Simulation summary

Compound & Symmetry & Case & Theory & Remark & Result & experiment \\
\hline
B4N3As & Imm2 & - & PBE+D3(BJ) & - & formation energy -0.22 eV per atom & - \\
cubic GeTiO₃ & - & - & PBE & - & mean electron effective mass 0.29 electron masses & - \\
AlGaIn₂N₄ & P3m1, trigonal & - & LDA & doubtful: it includes the strain energy of another functional's geometry & formation energy -0.65 eV per atom & - \\
Mo₃WTe₈ & Imm2, orthorhombic & +1.5% axial strain along [001] at fixed cross-section & LDA & - & calculated smallest direct gap 0.829 eV & - \\
open-framework Si (Si24) & Cmcm, orthorhombic & - & SCC-DFTB (tight binding) & - & shear modulus (Hill average) 49.57 GPa; Young's modulus (Hill average) 124.5 GPa; Poisson's ratio (Hill average) 0.256; Vickers hardness (empirical estimate) 7.485 GPa; longitudinal speed of sound in a polycrystal 8.444 km/s & Si (Fd-3m): shear modulus = 64.1 GPa, Young's modulus = 170 GPa, Poisson's ratio = 0.23 (polycrystal), Vickers hardness = 11.7 GPa (175 g load), longitudinal speed of sound = 9.1 km/s \\
Ge6O & P-31m & - & r2SCAN & doubtful: the k-mesh, or the interpolation on it, may be too coarse & density of states within about 0.2 eV of the Fermi level 0.469 states/eV per atom & - \\
gamma-CuTi & - & - & MACE-MPA-0 (machine-learned potential) & - & energy relative to the CuPt type structure -225.8 meV/atom & - \\
Ge₂SSe & - & free-standing 2D crystal, uniaxially strained by +2% along a shortest lattice vector & LDA & - & lowest optical phonon at the zone centre (negative if imaginary) 67.57 cm⁻¹ & - \\